AlBN₂ (space group P4̄m2, no. 115); PBE; V/N: 8 Å³ per atom